DFT results

crystal & system & method & length of the developing hydrogen–carbon bond [angstrom] & Mayer bond order between the bond-forming H and C atoms \\
\hline
proton-transfer transition state of the gas-phase ligand exchange Rh(CH$_{2}$CHCH$_{2}$)$_{3}$ + (CH$_{3}$)$_{3}$CNH$_{2}$ → Rh((CH$_{3}$)$_{3}$CNH)(CH$_{2}$CHCH$_{2}$)$_{2}$ + CH$_{3}$CHCH$_{2}$ & singlet path & ωB97X-D3(BJ) & 1.29 & 0.67 \\